Simulation summary

HCOOH* dissociation into HCOO* + H* on the Ru(0001) surface at an acac coverage of 2.5 nm⁻², 1.59 nm² cell, acac: acetylacetonate by rev-vdW-DF2 => O-H separation at the saddle point for the dissociating bond 1.32 Å, transition-state imaginary-mode wavenumber with immobile slab atoms, sign dropped 1089 cm^-1, total net Bader charge of the adsorbed species in the TS geometry -0.36 e, E_ZPE(TS) − E_ZPE(IS) -0.18 eV
conversion of adsorbed CH3OH and adsorbed fluorine into adsorbed CH3O and adsorbed HF on Ir(100) by rev-vdW-DF2 => O-H separation at the saddle point for the dissociating bond 2.36 Å, transition-state H–F distance for the bond being formed 0.95 Å, transition-state imaginary-mode wavenumber with immobile slab atoms, sign dropped 191 cm^-1, total net Bader charge of the adsorbed species in the TS geometry -0.43 e